- Bi2PdO4 (space group P4/ncc): r2SCAN ε_∞ (r2SCAN) 6.48
- AlTlO2 (space group R32, no. 155): r2SCAN ε_∞ (r2SCAN) 4.91
- SnCd3Li2P4 (space group I-42m, no. 121): r2SCAN ε_∞ (r2SCAN) 10.65
- ordered Cd0.25Zn0.75O (space group P2_1, no. 4): r2SCAN ε_∞ (r2SCAN) 4.93
- Si2ON2 (space group Cmc21): r2SCAN ε_∞ (r2SCAN) 3.19
- Tm3AlO6 (space group Cmc21): r2SCAN ε_∞ (r2SCAN) 3.66
- Ca4LiB3N6 (space group Im-3m, no. 229): r2SCAN ε_∞ (r2SCAN) 4.09
- Be2PN3 (space group Cmc2_1, no. 36): r2SCAN ε_∞ (r2SCAN) 4.35
- TaZn2N3 (space group Cmc2_1, no. 36): r2SCAN ε_∞ (r2SCAN) 6.35
- CuNaSe (space group P4/nmm, no. 129): r2SCAN ε_∞ (r2SCAN) 7.17
- Al2CaAs2 (space group P6_3/mmc, no. 194): r2SCAN ε_∞ (r2SCAN) 9.68
- In4Bi2S9 (space group P2_1/m, no. 11): r2SCAN ε_∞ (r2SCAN) 8.12
- GaZnMgS3Cl (space group Pc, no. 7): r2SCAN ε_∞ (r2SCAN) 4.26
- Al6La4SrO16 (space group Pm, no. 6): r2SCAN ε_∞ (r2SCAN) 3.81
- MgBi4O9 (space group P2/c, no. 13): r2SCAN ε_∞ (r2SCAN) 5.72
- InTlSe2 (space group R-3m, no. 166): r2SCAN ε_∞ (r2SCAN) 11.02
- B17PN18 (space group P3m1, no. 156): r2SCAN ε_∞ (r2SCAN) 3.63
- double perovskite WCa3O6: r2SCAN ε_∞ (r2SCAN) 4.05
- GaTlF6 (space group R-3, no. 148): r2SCAN ε_∞ (r2SCAN) 2.60
- Nb4AlLaSr3SiO14 (space group P2_1, no. 4): r2SCAN ε_∞ (r2SCAN) 5.82
- Cd2Sr3P2Se2 (space group R-3m, no. 166): r2SCAN ε_∞ (r2SCAN) 6.89
- Mg2Ti3O8 (space group P63mc): r2SCAN ε_∞ (r2SCAN) 4.59
- ordered In0.25Al0.75Sb (space group I-42m, no. 121): r2SCAN ε_∞ (r2SCAN) 11.10
- AlLiSi2C3 (space group Cmc2_1, no. 36): r2SCAN ε_∞ (r2SCAN) 7.04